Simulation summary

When HfIr₃B₄ (P6₃/m) is calculated with r2SCAN, the density of states within about 0.4 eV of the Fermi level is 0.244 states/eV per atom.
We ran PBEsol on a neutral arsenic-on-sulfur antisite (site 2 of 2) in Y₈As₃PS₄ (R3̄m) (32-atom cell) and found that its density of states within about 0.4 eV of the Fermi level is 0.295 states/eV per atom.